| Compound | Space group | System | Functional | Remark | Result |
|---|---|---|---|---|---|
| MgSn5S6 | No. 12 | - | MACE-MPA-0 (machine-learned potential) | without LO-TO splitting | highest Γ-point phonon frequency 248 cm⁻¹ |
| Al6BAs7 | No. 160 | - | GGA-PBEsol | - | effective mass of electrons 0.10 m_0 |
| Rb2KCu3Bi2 | R-3m | - | GGA-PBEsol | - | calculated bandgap energy 1.16 eV |
| C3H5AuClN | P21/m | at 0.5 GPa | rVV10 | - | cell volume per atom 11.7 Å^3/atom |
| Au2Mn | No. 139 | - | HSE06 hybrid DFT | - | calculated bandgap energy 0.00 eV |
| TiRu2Pt | No. 123 | - | PET-OMat-S (machine-learned potential) | - | Hill shear modulus 122.1 GPa; Young's modulus (Voigt–Reuss–Hill average) 312.8 GPa; single-crystal elastic constant C11 349.2 GPa; single-crystal elastic constant C12 180.6 GPa; single-crystal elastic constant C13 183.6 GPa; single-crystal elastic constant C33 344.3 GPa |
| γ''-NbNi3 | - | - | vdW-DF-cx | - | DOS within ~0.2 eV of EF 0.427 states/eV per atom; mean Fermi velocity ⟨vF⟩ 3.974 10⁵ m/s |
| C4H5N3O2 | No. 1 | at p = 8 GPa | BLYP+D3 | - | calculated bandgap energy 1.79 eV |